r2SCAN ΔSCF on r2SCAN+rVV10 geometries run on bare α-Al2O3(0001), surface Al atom (bonded to 6 O; 1.0 Å below the surface's top heavy atom; one of 7 alike) (remark: its calibration, in a metal, may not carry over) finished: Al 2p3/2 core ionization energy (vacuum-level reference, calibrated using one measured peak) = 78.19 eV